r2SCAN run on β-Ga2O3 (C2/m) with Pb on 8.33% of the Ga sites (3.2×10²¹ cm⁻³), periodic array of neutral dopants, site beside 6 O, at the undoped r2SCAN lattice, site symmetry m (remark: not checked against measurements) finished: mean nearest-neighbour distance of lead = 2.257 Å, shortest bond length around Pb = 2.182 Å, longest first-neighbour distance around the lead atom = 2.335 Å, shift of Pb away from its nominal lattice site = 0.28 Å, M_tot per dopant = 0.77 μB, mean undoped-host bond length at the substitution site = 1.998 Å